DFT results

layered hexagonal GaN co-doped with 16.7 cat% Ca and 8.33 cat% Nb, held flat, stress-free, one quasi-random Ga36Ca8Nb4N48 cell
functional: HSE06 on r2SCAN+rVV10 geometries
remark: not checked against measurements
valence band offset relative to the wurtzite phase (anion-aligned): 0.17 eV
conduction band edge position relative to the wurtzite conduction band edge, aligned at the anions: -0.31 eV

sphalerite-type Al0.67Sc0.33N with Mg and Si occupying 2.08% and 2.08% of the cation sublattice, respectively, stress-free, one quasi-random Al30Sc16SiMgN48 cell
functional: HSE06 on r2SCAN+rVV10 geometries
remark: not checked against measurements
valence band offset relative to the wurtzite phase (anion-aligned): 0.04 eV
conduction band edge position relative to the wurtzite conduction band edge, aligned at the anions: -0.85 eV

gallium and lanthanum co-doped AlN, rocksalt phase, at 4.17% and 4.17% of the cation sites, respectively, stress-free, one quasi-random Al44Ga2La2N48 cell
functional: HSE06 on r2SCAN+rVV10 geometries
remark: not checked against measurements
valence band offset relative to the wurtzite phase (anion-aligned): 0.45 eV
conduction band edge position relative to the wurtzite conduction band edge, aligned at the anions: 0.75 eV